formula; space group; theory; remark; calculated band gap [eV]
CdInCrO4; Imma; HSE06 hybrid DFT; -; 2.88
SrSmCuTe3; Cmcm; r²SCAN+rVV10; 4f levels left out; 0.77